DFT results

[r²SCAN] the (10-11)[1-210] symmetric tilt grain boundary in hcp Os: minimum Os-Os internuclear distance = 2.56 Å